Task: estimate the rev-vdW-DF2 result for SiClF3 adsorbed on Si-terminated NiSi2(111).
Answer: ZPE change on adsorption 0.02 eV, adsorbate net charge from Bader charge analysis -0.05 e, Δφ on adsorption at 1.15 nm² per adsorbate 0.01 eV and highest unscaled harmonic adsorbate frequency ω_max 962 cm⁻¹

Task: estimate the rev-vdW-DF2 result for the reaction SiHCl2* → SiHCl* + Cl* on Si-terminated ZrSi2(021) (axes c < a < b) (remark: not checked against measurements).
Answer: Δ_rE for separately adsorbed species -0.60 eV

Task: estimate the r²SCAN with semicore states result for a Ga atom (bonded to 5 O at 1.88 to 1.94 Å) in amorphous oxide of In and Ga in the atomic ratio 1:1 (melt-quench model no. 3, without defects) (remark: such values missed their lab check; a learned potential made the glass).
Answer: ⁷¹Ga QCC (C_Q) 10.0 MHz

Q: What does rev-vdW-DF2//r²SCAN+rVV10 give for the removal of one surface atom as SiF4(g) on F/Si(100), coverage 10.2 F nm⁻², adsorbed on the clean p(2×2) buckled-dimer reconstruction (in-plane supercell area: 1.18 nm2) (remark: not checked against measurements; a rebuilt layer, which a real surface needn't reach; an upper bound)?
A: The minimum removal energy over the sites sampled, any ligands coming from the surface is 2.65 eV.

Q: What does DFT (r2SCAN) give for B-site Zn in c-BN (in its lowest form at each charge) (remark: not checked against measurements)?
A: The P_min (q = 0), lowest principal value of the elastic dipole tensor P_ij (P > 0 for expansion) is 17.9 eV, the middle principal value of the elastic dipole tensor P_ij at q = 0 (positive = expands the crystal) is 25.8 eV and the P_1 in the 0 charge state (elastic dipole principal values ordered P_1 ≥ P_2 ≥ P_3, positive for dilatation of the crystal) is 25.8 eV.

Q: What does r²SCAN+rVV10 give for antipolar orthorhombic (Pbca) ZrO2 with Gd on 12.5% of the cation sites, Ge on 6.25% of the cation sites and compensating vacancies on 3.12% of the O sites (stress-free, one quasi-random Zr26Gd4Ge2O62 cell)?
A: The effective coordination number around Gd is 7.0, the average bond length of Gd is 2.317 Å, the effective coordination number around Zr is 6.5, the average bond length of Zr is 2.141 Å, the effective coordination number around Ge is 4.9 and the average bond length of Ge is 1.858 Å.

Q: What does r²SCAN ΔSCF on r²SCAN+rVV10 geometries give for a surface Ru atom (bonded to O and 9 Ru, and to C of the adsorbate; 1.1 Å below the adsorbate-free surface's top heavy atom; one of 2 alike) beside intact adsorbed CH2 on (0001) face of ruthenium with 25% of its hcp hollows filled by oxygen in a 2×2 superstructure (surface coverage 0.99 nm⁻²)?
A: The Ru 3d5/2 core-level binding energy (CLBE, Fermi-level reference, aligned to one measured peak) is 280.13 eV, the ΔBE(Ru 3d5/2) vs. the substrate peak is 0.14 eV, the Ru 3d5/2 XPS shift due to initial-state effects, measured from the substrate's own peak is 0.15 eV and the final-state relaxation term in BE(Ru 3d5/2) − BE(substrate Ru 3d5/2) is -0.01 eV.

Q: What does r²SCAN on HSE06 geometries give for a Fe-for-Al substitution (FeAl) in α-alumina in R-3c, No. 167 (charge 0, spin 5/2, about C3 symmetry, nucleus: Al with 6 O at 1.86 to 1.97 Å, 2.71 Å from the atom with the most spin) (remark: the isotropic part lacks core polarization)?
A: The isotropic ²⁷Al HFCC is -0.13 MHz and the axial part b of the aluminum-27 hyperfine interaction (A∥ = A_iso + 2b) is 0.89 MHz.